First-principles data

At the DFT-r2SCAN level, Ti2Cr6C4AsP3 [Cm] (remark: doubtful) shows a DOS within ~0.4 eV of E_F of 0.460 states/eV per atom, a degree of spin polarisation around E_F of 27.29 % and a maximum local spin moment of 2.118 μB.
At the DFT-r2SCAN level, Ta2VSnSe8 [P3m1] (-3% uniaxial strain along [11-20]) shows a DOS within ~0.4 eV of E_F of 0.408 states/eV per atom, a degree of spin polarisation around E_F of 29.71 % and a maximum local spin moment of 1.403 μB.